Computed values

Within HSEsol, trigonal Sn9Si7 (P3m1) is found to have a DOS within ~0.4 eV of EF of 0.111 states/eV per atom.

FePd8 (I4/mmm) (spins alternating (101) planes) was studied in DFT (PBEsol), where its DOS within ~0.4 eV of EF equals 1.209 states/eV per atom, its highest spin magnetic moment among all atomic sites equals 3.307 μ_B and its ΔE relative to the FM-initialized calculation equals 112.9 meV per Fe atom.

monoclinic NiV3O8 (Cm) was studied in DFT-LDA, where its DOS within ~0.4 eV of EF equals 0.456 states/eV per atom, its spin polarisation of the electronic states near the Fermi level equals 5.56 % and its highest spin magnetic moment among all atomic sites equals 1.060 μ_B.

Within DFT (PBEsol), MnFe6Al5 (Cmmm) (-1% biaxial strain in the (001) plane) is found to have a DOS within ~0.4 eV of EF of 1.202 states/eV per atom, a spin polarisation of the electronic states near the Fermi level of -17.77 %, a highest spin magnetic moment among all atomic sites of 1.813 μ_B, a total energy per atom referenced to zero strain of 2.338 meV per atom and a ⟨σ∥⟩ (tension positive) of -3.120 GPa.

Within r²SCAN+D3(BJ), AgSb2Br12 (P-1) (+2.4% biaxial strain in the (001) plane, other dimensions held) is found to have a DOS within ~0.4 eV of EF of 0.403 states/eV per atom, a total energy per atom referenced to zero strain of 3.779 meV per atom and a ⟨σ∥⟩ (tension positive) of 0.744 GPa.

Within r²SCAN+rVV10, VSn3S3Se5 (Pm) (remark: doubtful: the average over energy may be far from the value at the Fermi level itself, and can even change the other way) is found to have a DOS within ~0.4 eV of EF of 0.239 states/eV per atom.

Within DFT-LDA, monoclinic Ga2Ti7O6 (C2/m) is found to have a DOS within ~0.4 eV of EF of 0.460 states/eV per atom.

Within PBEsol+SOC, tetragonal NiCo2Fe9 (P4/mmm) is found to have a DOS within ~0.4 eV of EF of 0.811 states/eV per atom, a highest spin magnetic moment among all atomic sites of 2.622 μ_B and a largest orbital moment magnitude on any atom of 0.076 μ_B.